Simulation summary

crystal & symmetry & theory & density of states within about 0.2 eV of the Fermi energy [states/eV per atom] \\
\hline
Mo2P2O & R-3m, No. 166 & r2SCAN & 0.511 \\